Computed values

sX-LDA predicts that an ordered In0.2Al0.8P0.6Sb0.4(11-20) slab in R3m (film 6.2 angstroms in thickness) has an ionisation energy of 5.55 eV. hybrid DFT (HSE06) predicts that an ordered GaP0.4Sb0.6(11-20) slab in R3m (film 4.1 angstroms in thickness) has an ionisation energy of 5.53 eV. DFT (PBEsol) gives the (10-10) surface of CsVI3 in P63/mmc (6.9 Å film) (remark: not the ground state) an ionisation energy of 2.94 eV. WC predicts that a ScIrO4(001) slab in P21/c (film 3.5 angstroms in thickness) has an ionisation energy of 6.09 eV. DFT (PBEsol) predicts that the (010) surface of InSb3Se6 in P21/m (8.2 Å film) has an ionisation energy of 5.16 eV. DFT (r2SCAN) gives the (110) surface of Gd2OS2 in P21/c (10.6 Å film) an ionisation energy of 4.94 eV. DFT (r2SCAN) gives an ordered Cd0.5Zn0.5O(010) slab in Pna21 (film 3.4 angstroms in thickness) an ionisation energy of 6.39 eV. DFT (PBEsol) predicts that a neutral sulfur antisite on the tellurium site (site 4 of 4) in a sheet of Ga6Te4SeS (60 atoms per supercell) (remark: doubtful) has an ionisation energy of 5.31 eV. r2SCAN+rVV10+SOC gives a barite-type BaCrO4(100) slab (film 13.5 angstroms in thickness) an ionisation energy of 5.93 eV. DFT (PBEsol) predicts that an ordered Sc0.75In0.25N(100) slab in I4/mmm (film 4.5 angstroms in thickness) has an ionisation energy of 3.98 eV. DFT (r2SCAN) gives an ordered Ba0.5Sr0.5ZnSi0.5Sn0.5(11-20) slab in P3m1 (film 4.4 angstroms in thickness) an ionisation energy of 3.10 eV. HISS+SOC predicts that an ordered CdS0.4Se0.2Te0.4(010) slab in Cm (film 6.5 angstroms in thickness) has an ionisation energy of 6.20 eV. HSE06+D3(BJ) predicts that a 2D sheet of ordered WS1.5Te0.5 in C2/m (2-layer slab) has an ionisation energy of 4.62 eV. DFT (r2SCAN) predicts that an Ag2HgGeSe3Te(010) slab in Cm (film 4.2 angstroms in thickness) has an ionisation energy of 5.81 eV. DFT (PBEsol) predicts that a monoclinic Ba2BiSbO6(010) slab (film 9.0 angstroms in thickness) has an ionisation energy of 4.93 eV. DFT (PBEsol) predicts that an ordered PbSe0.5Te0.5(100) slab in Pmmn (film 8.8 angstroms in thickness) has an ionisation energy of 4.62 eV. hybrid DFT (HSE06) predicts that a ThNF(10-10) slab in R-3m (film 4.6 angstroms in thickness) has an ionisation energy of 4.20 eV. DFT (r2SCAN) gives the (101) surface of Sm2Ti2O5S2 in I4/mmm (3.7 Å film) an ionisation energy of 5.74 eV. HSEsol+SOC gives a LaBrI2(001) slab in P21/m (film 7.5 angstroms in thickness) an ionisation energy of 6.99 eV. r2SCAN+D3(BJ)-ATM gives a CsClF2(001) slab in Pnnm (film 9.7 angstroms in thickness) an ionisation energy of 6.78 eV. hybrid DFT (HSE06) predicts that a CsO4Br(001) slab in I41/amd (film 14.8 angstroms in thickness) has an ionisation energy of 8.55 eV. r2SCAN+rVV10 gives a sheet of CuGeO3 an ionisation energy of 6.92 eV. DFT (PBEsol) gives a Pb7S3Se4(100) slab in C2/m (film 8.6 angstroms in thickness) an ionisation energy of 4.48 eV. DFT (PBEsol) predicts that a RaCd2Sb2(11-20) slab in P-3m1 (film 12.0 angstroms in thickness) has an ionisation energy of 3.68 eV. DFT (r2SCAN) predicts that an ordered Cd0.5Hg0.5S0.5Se0.5(11-20) slab in P3m1 (film 8.5 angstroms in thickness) has an ionisation energy of 5.99 eV. DFT (r2SCAN) gives the (100) surface of Cs3AuGe4 in Pmmn (10.7 Å film) an ionisation energy of 2.51 eV. DFT (r2SCAN) gives a Tl5F3Br2(010) slab in C2/m (film 4.3 angstroms in thickness) an ionisation energy of 5.61 eV. hybrid DFT (HSE06) predicts that a 2D sheet of PbBi2S4 in R-3m (2-layer slab) has an ionisation energy of 6.57 eV. WC predicts that the (110) surface of ZnO in I4/m (5.8 Å film) has an ionisation energy of 5.79 eV. Measurements on ZnO (P63mc) find an ionisation energy of 7.82 eV (photothreshold). DFT-LDA gives a Cd2HgTe3(010) slab in Pmn21 (film 13.8 angstroms in thickness) an ionisation energy of 5.36 eV. DFT (PBEsol) gives a (100)-oriented film of BaCuSF (roughly 8 angstroms thick) an ionisation energy of 3.60 eV. DFT (r2SCAN) gives a MgTe(010) slab in Pmmn (film 14.0 angstroms in thickness) an ionisation energy of 6.00 eV.